{"formula": "SiO2(101) (α-cristobalite, 4.9 single silanols/nm²)", "case": "band of the O-C stretch of CH2 bonded to C and O (the highest in wavenumber of 3 such; one mode per cell) at the reacting site after the step O-H* + Hf(OEt)4 → O-Hf(OEt)3* + EtOH, 1.6 nm² cell", "xc": "DFT-PBEsol", "remark": "the product may have lower forms", "average bond length for the stretching mode [angstrom]": 1.404}